With DFT-r2SCAN, we obtain for Si on C's site next to interstitial H in 4H-SiC (space group P63mc) (4H polytype, charge -1, Cs symmetry, atom: the defect's H, with 3 Si as neighbours) an on-site force constant (stiffest axis, with all other atoms held) of 13.5 eV/Å², an on-site force constant (middle axis, with all other atoms held) of 7.56 eV/Å², an on-site force constant (softest axis, with all other atoms held) of 6.46 eV/Å² and a harmonic zero-point energy with H less that with D of 84 meV.